trigonal CdTlNaCl<sub>6</sub> (space group P-31c) by r2SCAN+rVV10 -> volume 26 Å³ per atom